Computed values

MnCo4Ga in Cmmm / r²SCAN / calculated VBM–CBM gap: 0.0 eV
PBr3 in Pnma / r2SCAN+rVV10 / net magnetization: 0.0 μ_B/atom
Rb2CsOCl in I4/mcm / HSE / calculated direct gap Eg^dir: 1.70 eV / density: 3.56 g cm⁻³ / energy relative to competing phases: 31 meV/atom
Os2LuB2 in Fdd2, no spin / r²SCAN / formation energy per atom: -0.5 eV atom⁻¹
Co2IrPd2 in I4/mmm / PBE with spin-orbit coupling in second variation / PBE orbital magnetic moment of the most magnetic atom: 0.109 Bohr magnetons
TiHf2O6 in Pca21 / HSE / net magnetization: 0.0 μ_B/atom
CsCr2Br7 in Fdd2 / GGA-PBE / density: 4.16 g cm⁻³ / energy relative to competing phases: 56 meV/atom / atomization energy per atom: 2.84 eV atom⁻¹
Al4TlAs5 in I-4 / r2SCAN+rVV10 / formation energy per atom: -0.5 eV atom⁻¹
IrCaO4 in P2/c / the learned potential PET-OMATPES / energy of the lowest-lying other structure found minus that of the crystal (machine-learning interatomic potential at its own optimised geometries): 57 meV/atom
K2CuCl2F2 in Cmce / r2SCAN+rVV10 / volume per atom: 19 Å³ per atom
defect chalcopyrite Al2HgTe4 / HSEsol / formation energy per atom: -0.5 eV atom⁻¹
InFeBr3 in Pnma / r2SCAN+U+rVV10 / maximum altermagnetic spin splitting: 0.08 eV / average altermagnetic spin splitting: 0.004 eV / energy gain of the most stable altermagnetic configuration over the lowest non-altermagnetic one: 0.3 meV per magnetic atom